{"formula": "Al2Be2CSe3", "sg": "P-4m2", "xc": "the RPA on the rivals' mixture (on r2SCAN's orbitals)", "E_RPA(compound) − E_RPA(competing phases) [meV atom⁻¹]": 38}
{"formula": "Pd2HfS6", "sg": "R-3m", "xc": "the RPA on the rivals' mixture (on r2SCAN's orbitals)", "E_RPA(compound) − E_RPA(competing phases) [meV atom⁻¹]": 104}
{"formula": "Ge2S3", "sg": "P63/mmc", "xc": "the RPA on the rivals' mixture (on r2SCAN's orbitals)", "E_RPA(compound) − E_RPA(competing phases) [meV atom⁻¹]": 159}